First-principles data

Crystal & Symmetry & experimental value & Theory & Near-Fermi-level density of states (DOS, window half-width ≈ 0.2 eV) [states/eV per atom] & Average Fermi velocity [10⁵ m/s] & DOS spin polarization near E$_F$ [%] & Largest local magnetic moment (spin contribution) [μ_B] \\
\hline
half-Heusler DyNiSb & - & - & PBE+U & 2.511 & 0.368 & -95.03 & 4.875 \\
MnAu$_2$ & I4/mmm & ordered moment 3.04 μB (tetragonal, for Mn, 290 K) & PBEsol & 0.311 & 8.137 & -0.30 & 3.809 \\